Simulation summary

Task: estimate the r2SCAN meta-GGA result for NaO2 (Pbca).
Answer: 44 component of the elastic stiffness tensor in Voigt notation 11.4 GPa, 55 component of the elastic stiffness tensor in Voigt notation 13.7 GPa and 66 component of the elastic stiffness tensor in Voigt notation 10.9 GPa